transition-state theory on optB88-vdW//r²SCAN+rVV10 run on clean W(110), ZrCl4 adsorbed on a full inhibitor layer of aniline (bound by aniline → C6H6N* + ½ H2; 2.0 per nm²), 1.48 nm² cell, gas at 10 Pa (remark: not checked against measurements; the reference layer relaxed to a lower form; with estimated vibrations) finished: common logarithm of the fraction of sites occupied by the intact molecule at equilibrium at 250 °C, disregarding reactions = 0.0
LAK with a full core hole on r²SCAN geometries run on amorphous In-Ga-Zn-O (In:Ga:Zn = 4:2:3), O atom (of a hydroxyl; neighbours Zn at 1.89 Å (which has 4 O), Zn at 1.93 Å (4 O); H at 0.977 Å; 0.98 Å from the defect) at interstitial H (charge +1; as a hydroxyl; nearest metals Zn at 2.4 Å, Zn at 2.5 Å, Zn at 2.6 Å, In at 2.8 Å and In at 3.6 Å), 1 eV broadening, energy scale calibrated to ZnO's measured peak (remark: not checked against measurements; a learned potential made the glass; includes a lasting rearrangement of the glass) finished: oxygen K-edge photoabsorption cross section at peak 1 of 2 = 1.31 Mb, O K-edge XAS peak cross-section (peak 2 of 2) = 0.46 Mb
r²SCAN+rVV10 run on hydrogen-covered Si0.75Ge0.25 (001) surface with 2×1 periodicity, apart from the reaction site, reaction SiH2Cl2(g) → SiH2Cl* + Cl* (dissociative adsorption) at the two atoms of one dimer (bare Si and bare Si), 2.41 nm² cell (remark: one random arrangement of the alloy) finished: Si-Si internuclear distance across the new bond in the optimized product structure = 2.33 Å, d(Cl-Si) of the new bond, product = 2.09 Å
r²SCAN+rVV10 run on CH4/amorphous SiO2 adsorption system, dried surface with strained, exposed silicon and 1.4 free OH per nm², coverage 0.69 per nm², intact (remark: one small patch, and a learned potential made the glass; the surface is metastable, as it has a lower form) finished: surface deformation energy = 0.00 eV, adsorbate contribution to the deformation energy = 0.00 eV, interaction energy of the deformed adsorbate and surface = -0.26 eV, non-local van der Waals contribution to the adsorption energy = -0.15 eV, change in zero-point energy upon adsorption = 0.04 eV, highest normal-mode wavenumber of the adsorbate in the harmonic approximation = 3150 cm-1
r²SCAN+rVV10 run on CaTiO3 (perovskite), (111) film clamped to the lattice of SrRuO3, space group Pc, pseudocubic axes a ≤ b ≤ c (remark: not checked against measurements; the cell is polar, so this may be a frozen ferroelectric's response) finished: formal-charge ionic polarization = 16.7 μC/cm2
RPBE//rev-vdW-DF2 run on CH3NHCH adsorbed on Co(0001) (remark: the same calculation in rev-vdW-DF2 missed its lab check) finished: formation energy referenced to gas-phase CH4, NH3 and H2 = 3.07 eV
DFT (PBEsol) run on NaCl-type Al0.83Sc0.17N with Ga substituting 50% of the cations, stress-free, one quasi-random Ga24Al16Sc8N48 cell (remark: the same calculation in r2SCAN+rVV10 missed its lab check) finished: energy referenced to the wurtzite polymorph = 410.8 meV per formula unit
LAK on r²SCAN geometries run on amorphous In-Ga-Zn-O (In:Ga:Zn = 1:1:4), O atom (bonded to 2 Ga and 1 Zn; 2.48 Å from the defect) at interstitial H (charge -1; as H on metal; nearest metals Ga at 1.5 Å, Ga at 2.3 Å, Zn at 2.5 Å, Zn at 3.0 Å and Ga at 3.1 Å) (remark: such values missed their lab check; a learned potential made the glass; usually not the lowest form at this charge) finished: ¹⁷O quadrupolar coupling constant C_Q = 5.86 MHz
r²SCAN with half a core hole run on amorphous form of InGaZnO4, O atom (neighbours Ga at 1.82 Å (which has 4 O), Zn at 2.04 Å (5 O), In at 2.10 Å (5 O)), defect-free, quenched sample 5, 1 eV broadening, energy scale calibrated to ZnO's measured peak (remark: not checked against measurements; a learned potential made the glass) finished: oxygen K-edge photoabsorption cross section at peak 1 of 4 = 0.79 Mb, O K-edge XAS peak cross-section (peak 2 of 4) = 1.09 Mb, σ_abs at the 3rd of 4 O K-edge peaks = 1.13 Mb, O K-edge NEXAFS peak height (absolute cross section, 4th of 4 peaks) = 0.49 Mb
r²SCAN+SOC run on MgRuSn4 intermetallic (I4/mcm), r2SCAN structure finished: Sharvin conductance per unit area through the (001) plane = 0.233 ×10¹⁵ S/m², Sharvin conductance per unit area through the (100) plane = 0.101 ×10¹⁵ S/m², Sharvin conductance per unit area through the (110) plane = 0.110 ×10¹⁵ S/m², Sharvin conductance per unit area through the (101) plane = 0.163 ×10¹⁵ S/m², Sharvin conductance per unit area through the (111) plane = 0.150 ×10¹⁵ S/m²
DD-PBE0 on r²SCAN+rVV10 geometries run on rutile-structured TiO2 with 2 dysprosium substituted for titanium and 1 missing oxygen atom per 12 formula units, lowest arrangement found, stress-free, space group P1 (remark: not checked against measurements; the rutile cell is partly reconstructed; the rutile cell can't hold a distortion that may lower it; 4f levels left out) finished: calculated VBM–CBM gap = 3.6 eV
r²SCAN+rVV10//rev-vdW-DF2 run on an adlayer of NH2 on N-terminated ε-TaN(10-11), 1.12 nm² cell (remark: not checked against measurements; the surface itself rearranges; at best metastable in rev-vdW-DF2; a forced packing, past saturation) finished: mean reaction energy per adsorbate for forming the adlayer from NH3(g) and H2(g), at 12.5 nm⁻² = -0.71 eV
HSE06 on r²SCAN geometries run on amorphous InZnO_x (In/Zn = 1/1), In atom (neighbours O at 2.07, 2.14, 2.20 and 2.21 Å; H at 1.81 Å; nearest metal Zn at 2.94 Å; 1.81 Å from the defect) at interstitial H (charge -1; as H on metal; nearest metals In at 1.8 Å, Zn at 2.3 Å, Zn at 2.6 Å, Zn at 2.7 Å and In at 3.2 Å) (remark: such values missed their lab check, which had only other elements; a learned potential made the glass; usually not the lowest form at this charge) finished: C_Q (e²qQ/h) of ¹¹⁵In = 435 MHz, electric field gradient asymmetry parameter = 0.28
DFT (PBEsol) run on silicon (001) (clean, 2x1 reconstruction), band of the Si-H stretch of SiH bonded to three Si (one mode per cell) at the reacting site after the step AsH3(g) → AsH2* + H* (at the two atoms of one dimer (bare Si and bare Si)), 2.4 nm² cell (remark: the product may have lower forms) finished: harmonic vibrational wavenumber ν̃ = 2099 cm-1
DFT (r2SCAN) run on an O vacancy holding one H in amorphous In-Ga-Zn oxide (In:Ga:Zn = 3:1:2), mean over sites, Fermi level at the conduction band minimum, against ½O2 and ½H2 (remark: a learned potential made the glass; not checked against measurements; some of its traps are shallow in r2SCAN, and may ionise in a larger cell) finished: E_f (q = -1) = 5.08 eV
r²SCAN+rVV10 run on an α-In2Se3-type monolayer of Ga2Se3, at -2% biaxial strain, in a form that is polar, but stacked as AbBaC, on the polar form's lattice (remark: not checked against measurements) finished: energy difference ΔE with respect to the polar phase = 12.57 meV per 5-atom cell
HSE06 on r²SCAN geometries run on amorphous form of Ga2O3, Ga atom (bonded to 4 O at 1.82 to 1.88 Å) (the 2nd highest in coupling of 3 such), defect-free, quenched sample 4 (remark: such values missed their lab check; a learned potential made the glass) finished: C_Q (e²qQ/h) of ⁷¹Ga = -12.9 MHz
r²SCAN+rVV10//rev-vdW-DF2 run on reaction MoH2Cp2* → MoH2(cyclo[CCHCHCHCH])(Cp)* + H* on Si-terminated tetragonal MoSi2(112) (remark: this method puts whole depositions too far uphill) finished: reaction energy at infinite separation of the adsorbed species = -1.24 eV
r²SCAN on r²SCAN+rVV10 geometries run on clean NiSi(010) slab (Miller indices referred to the Pnma cell with b shortest), surface Ni atom (bonded to 4 Si, and to Cl of the adsorbate; 0.2 Å above the adsorbate-free surface's top heavy atom) beside intact adsorbed SiMe3Cl, coverage 0.89 per nm² (remark: the thin slab distorts; the surface is metastable, as it has a lower form; at best metastable, as a reacted form is lower) finished: Bader atomic charge q(Ni) in the electronic ground state = -0.36 e, Bader charge on Ni in the core-hole state, including the charge of the hole = 0.02 e
transition-state theory on RPBE//r²SCAN+rVV10 run on Cl-terminated Si(001)-(2×1), reaction P(SiH3)3(g) + Cl* → P(SiH3)2* + SiH3Cl(g) (exchange with a surface group; the two bonds swap partners) at a surface Ge atom next to Ge, 2.36 nm² cell (remark: not checked against measurements) finished: log rate (base 10, s⁻¹ per free site) with the gas at 1 Torr as the initial state, at 400 °C = -21.3, log rate (base 10, s⁻¹ per free site) with the gas at 1 Torr as the initial state, at 600 °C = -16.7, log rate (base 10, s⁻¹ per free site) with the gas at 1 Torr as the initial state, at 800 °C = -13.8, log rate (base 10, s⁻¹ per free site) with the gas at 1 Torr as the initial state, at 1000 °C = -11.7
ωB97M-V//ωB97X-D3(BJ) run on gas-phase dissociation ZnH(NHtBu) → Zn(NHtBu) + H (remark: not checked against measurements) finished: D_0 = 3.53 eV
DFT (r2SCAN) run on rock-salt magnesium oxide, diffusion of interstitial chlorine, path: the lowest for long-range travel, charge +1 (remark: a rival form or path lies close; not checked against measurements) finished: Em(ΔV/V0 = -1.5%, hydrostatic strain) = 2.071 eV, Em(ΔV/V0 = +1.5%, hydrostatic strain) = 2.094 eV, Em at -2% biaxial (001) in-plane strain, most favourable orientation = 1.802 eV, Em at +2% biaxial (001) in-plane strain, most favourable orientation = 1.826 eV, diffusion barrier for the most favourable orientation under uniaxial [110] loading, strain -1% = 2.090 eV, diffusion barrier for the most favourable orientation under uniaxial [110] loading, strain +1% = 1.999 eV
PBEsol ΔSCF on r²SCAN+rVV10 geometries run on (2×2)-O_fcc/Ir(111) at θ_O = 0.25, surface O atom (bonded to Ir, and to C of the adsorbate; 0.8 Å above the adsorbate-free surface's top heavy atom) beside reacted acetic acid (split into C2H3O (on Ir and O) and OH (on Ir)), coverage 0.98 per nm² (remark: other products may be lower) finished: O 1s BE (vs. EF, one-point calibration to experiment) = 531.26 eV
collision theory for hard spheres 5 Å across run on gas-phase insertion reaction of SiCl2 with TaF5 giving Ta(SiCl2F)F4 (remark: not checked against measurements; no saddle was found, and the real rate may be far lower; may be far slower at low pressure) finished: log10 of an upper limit on the rate constant (cm³ molecule⁻¹ s⁻¹) at 100 °C in the high-pressure limit = -9.6, log10 of an upper limit on the rate constant (cm³ molecule⁻¹ s⁻¹) at 200 °C in the high-pressure limit = -9.5, log10 of an upper limit on the rate constant (cm³ molecule⁻¹ s⁻¹) at 300 °C in the high-pressure limit = -9.5, log10 of an upper limit on the rate constant (cm³ molecule⁻¹ s⁻¹) at 400 °C in the high-pressure limit = -9.5